DFT results

We ran r²SCAN+rVV10 on a free-standing (111) film of 5 cation layers cut from cubic P-43m HfO2 (with 2 × (O replaced by 2 F) on each face per 44 Å² cell) (remark: not checked against measurements; the film left that phase as it relaxed, and what it became depends on the search) and found that its average Bader charge per cation in cation layer 1 from each surface, both sides averaged is 2.68 e, its average Bader charge per cation in cation layer 2 from each surface, both sides averaged is 2.66 e and its average Bader charge per cation in cation layer 3 from each surface, both sides averaged is 2.66 e.

We ran r²SCAN+rVV10 on a free-standing (111) film of 5 cation layers cut from polar orthorhombic (Pca21) Hf0.5Zr0.5O2 (polar axis c, Hf and Zr in alternate planes, with 4 × (O replaced by 2 F) on each face per 45 Å² cell) (remark: not checked against measurements) and found that its layer-averaged cation Bader charge (cation layer 1, numbered from the positive face of the polarisation) is 2.73 e, its layer-averaged cation Bader charge (cation layer 2, numbered from the positive face of the polarisation) is 2.68 e, its layer-averaged cation Bader charge (cation layer 3, numbered from the positive face of the polarisation) is 2.67 e, its layer-averaged cation Bader charge (cation layer 4, numbered from the positive face of the polarisation) is 2.68 e and its layer-averaged cation Bader charge (cation layer 5, numbered from the positive face of the polarisation) is 2.75 e.

When a substrate-free ZrO2 film with a thickness of 8 cation layers, cut parallel to the (101) plane of the polar Pca21 crystal (polar axis c, with 1 H2O taken up on each face per 37 Å² cell) is calculated with r²SCAN+rVV10 (remark: not checked against measurements; it may have no barrier to the lower form; only metastable), the layer-averaged cation Bader charge (cation layer 1, numbered from the positive face of the polarisation) is 2.63 e, the layer-averaged cation Bader charge (cation layer 2, numbered from the positive face of the polarisation) is 2.67 e, the layer-averaged cation Bader charge (cation layer 3, numbered from the positive face of the polarisation) is 2.68 e, the layer-averaged cation Bader charge (cation layer 4, numbered from the positive face of the polarisation) is 2.68 e, the layer-averaged cation Bader charge (cation layer 5, numbered from the positive face of the polarisation) is 2.68 e and the layer-averaged cation Bader charge (cation layer 6, numbered from the positive face of the polarisation) is 2.68 e.

When a free-standing (100)-oriented anatase TiO2 film (I41/amd, 8 cation layers thick) (at +2% biaxial strain, bare) is calculated with r²SCAN+rVV10 (remark: not checked against measurements), the average Bader charge per cation in cation layer 1 from each surface, both sides averaged is 2.28 e, the average Bader charge per cation in cation layer 2 from each surface, both sides averaged is 2.33 e, the average Bader charge per cation in cation layer 3 from each surface, both sides averaged is 2.36 e and the average Bader charge per cation in cation layer 4 from each surface, both sides averaged is 2.36 e.

When an unsupported (0001) nanosheet of 10 cation layers taken from the wurtzite polymorph of AlN (P6_3mc) (2×2 cell, with 3 × (OH⁻ added on the positive face and H⁺ added on the negative face) per 33 Å² cell) is calculated with r²SCAN+rVV10 (remark: not checked against measurements), the layer-averaged cation Bader charge (cation layer 1, numbered from the positive face of the polarisation) is 2.44 e, the layer-averaged cation Bader charge (cation layer 2, numbered from the positive face of the polarisation) is 2.42 e, the layer-averaged cation Bader charge (cation layer 3, numbered from the positive face of the polarisation) is 2.41 e, the layer-averaged cation Bader charge (cation layer 4, numbered from the positive face of the polarisation) is 2.41 e, the layer-averaged cation Bader charge (cation layer 5, numbered from the positive face of the polarisation) is 2.41 e and the layer-averaged cation Bader charge (cation layer 6, numbered from the positive face of the polarisation) is 2.41 e.

When free-standing α-Ga2O3 in the corundum structure (R-3c, (01-12) slab, thickness = 8 cation layers) (indexed on a 5.0 × 5.0 × 13.4 Å cell, with 3 H2O taken up on each face per 27 Å² cell) is calculated with r²SCAN+rVV10 (remark: not checked against measurements), the average Bader charge per cation in cation layer 1 from each surface, both sides averaged is 1.98 e, the average Bader charge per cation in cation layer 2 from each surface, both sides averaged is 1.98 e, the average Bader charge per cation in cation layer 3 from each surface, both sides averaged is 1.98 e and the average Bader charge per cation in cation layer 4 from each surface, both sides averaged is 1.98 e.

When a free-standing (100) film of 8 cation layers cut from body-centred tetragonal (P42/mnm) ZnO (indexed on a 5.5 × 5.5 × 3.3 Å cell, bare) is calculated with r²SCAN+rVV10 (remark: not checked against measurements), the average Bader charge per cation in cation layer 1 from each surface, both sides averaged is 1.26 e, the average Bader charge per cation in cation layer 2 from each surface, both sides averaged is 1.27 e, the average Bader charge per cation in cation layer 3 from each surface, both sides averaged is 1.27 e and the average Bader charge per cation in cation layer 4 from each surface, both sides averaged is 1.27 e.